DFT results

At the DFT (r2SCAN) level, potassium magnesium oxide (K6Mg2O5) (C2/m, #12) shows a calculated smallest valence-to-conduction band separation at the same k-point of 2.24 eV. At the hybrid DFT (HSE06) level, Rb3HSe (Pm-3m, #221) shows a calculated smallest valence-to-conduction band separation at the same k-point of 3.41 eV and a bandgap calculated with spin–orbit coupling (SOC) of 3.31 eV. According to hybrid DFT (HSE06), LiAmSe2 (R-3m) has a calculated smallest valence-to-conduction band separation at the same k-point of 1.60 eV. At the r2SCAN+rVV10 level, rubidium barium tin antimonide (Rb4Ba2SnSb4) (Cc, #9) shows a calculated smallest valence-to-conduction band separation at the same k-point of 0.61 eV and a bandgap calculated with spin–orbit coupling (SOC) of 0.51 eV. At the DFT (r2SCAN) level, sodium indium hafnium sulfide (Na3In3HfS8) (R-3m, #166) shows a calculated smallest valence-to-conduction band separation at the same k-point of 1.97 eV and a bandgap calculated with spin–orbit coupling (SOC) of 1.86 eV. At the hybrid DFT (HSE06) level, C14H11ClN2OS (P-1, #2) shows a calculated smallest valence-to-conduction band separation at the same k-point of 3.41 eV and a bandgap calculated with spin–orbit coupling (SOC) of 3.38 eV. At the hybrid DFT (HSE06) level, praseodymium niobium oxide (Pr3NbO7) (Cmcm, #63) (remark: 4f levels left out) shows a calculated smallest valence-to-conduction band separation at the same k-point of 4.32 eV. At the hybrid DFT (HSE06) level, barium sulphide (P63/mmc, #194) shows a calculated smallest valence-to-conduction band separation at the same k-point of 3.16 eV and a bandgap calculated with spin–orbit coupling (SOC) of 2.84 eV. Experimentally, BaS (phase not stated) has a smallest direct gap of 3.94 eV (2 K, at X). Experimentally, BaS (rock salt, Fm-3m) has a band gap of 3.78 eV (indirect). At the hybrid DFT (HSE06) level, lithium actinium indium sulfide (Li2AcInS4) (I-42m, #121) shows a calculated smallest valence-to-conduction band separation at the same k-point of 3.91 eV, a bandgap calculated with spin–orbit coupling (SOC) of 3.43 eV and a calculated E_g^dir (with SOC) of 3.84 eV. At the DFT (r2SCAN) level, Li2MgGeS4 (Pmn21) shows a calculated smallest valence-to-conduction band separation at the same k-point of 3.16 eV. At the hybrid DFT (HSE06) level, francium copper indium chloride (Fr2CuInCl6) (Fm-3m, #225) shows a calculated smallest valence-to-conduction band separation at the same k-point of 1.23 eV, a bandgap calculated with spin–orbit coupling (SOC) of 1.22 eV and a calculated E_g^dir (with SOC) of 1.22 eV. According to hybrid DFT (HSE06), K3Sc3NpTe8 (R-3m) has a calculated smallest valence-to-conduction band separation at the same k-point of 1.47 eV. According to hybrid DFT (HSE06), K4Ta2O7 (C2/m) has a calculated smallest valence-to-conduction band separation at the same k-point of 5.33 eV, a bandgap calculated with spin–orbit coupling (SOC) of 5.33 eV and a calculated E_g^dir (with SOC) of 5.33 eV. According to hybrid DFT (HSE06), MoCs2C2O4S5 (Pna21, #33) has a calculated smallest valence-to-conduction band separation at the same k-point of 2.45 eV and a bandgap calculated with spin–orbit coupling (SOC) of 2.44 eV. According to hybrid DFT (HSE06), delta-germanium(IV) sulfide has a calculated smallest valence-to-conduction band separation at the same k-point of 3.37 eV and a bandgap calculated with spin–orbit coupling (SOC) of 3.36 eV. Experimentally, GeS2 (amorphous) has an optical gap of 3.15 eV. At the DFT (r2SCAN) level, K3Bi5(PO4)6 (C2/c) shows a calculated smallest valence-to-conduction band separation at the same k-point of 4.77 eV and a bandgap calculated with spin–orbit coupling (SOC) of 3.87 eV.